Experiment gives unstrained PtMn (P4/mmm) an ordered moment of 4.3 μB (for Mn, neutron diffraction). With WC, we obtain for tetragonal PtMn (No. 123) (+2.25% (110) biaxial strain) an electronic density of states near the Fermi level (within about 0.4 eV) of 0.502 states/eV per atom and a maximum atom-resolved spin moment of 3.672 μB.
With PBEsol, we obtain for tetragonal Sc2Au3Ag (No. 99) an electronic density of states near the Fermi level (within about 0.4 eV) of 0.351 states/eV per atom.